## monoclinic hafnia, complex of the H interstitial and La replacing Hf, total spin moment of 1 μB in the -1 charge state and 0 μB in the -2 charge state, with a metastable structure in the -1 charge state
DD-r²SCAN results
remark: one charge is never the lowest (negative U); such values missed their lab check
vertical emission energy if radiative (electron capture at charge -1): 1.46 eV
vertical photoionization energy (electron release from charge -2): 5.25 eV